DFT results

Within r²SCAN+rVV10, a free-standing (101) film of 8 cation layers cut from polar orthorhombic (Pca21) HfO2 (polar axis c, with 3 H2O taken up on each face per 36 Å² cell) (remark: not checked against measurements; it may have no barrier to the lower form; only metastable) is found to have an average Bader charge on the cations of cation plane 1, counting from the surface with positive polarization charge of 2.64 e, an average Bader charge on the cations of cation plane 2, counting from the surface with positive polarization charge of 2.65 e, an average Bader charge on the cations of cation plane 3, counting from the surface with positive polarization charge of 2.66 e, an average Bader charge on the cations of cation plane 4, counting from the surface with positive polarization charge of 2.66 e, an average Bader charge on the cations of cation plane 5, counting from the surface with positive polarization charge of 2.67 e and an average Bader charge on the cations of cation plane 6, counting from the surface with positive polarization charge of 2.66 e.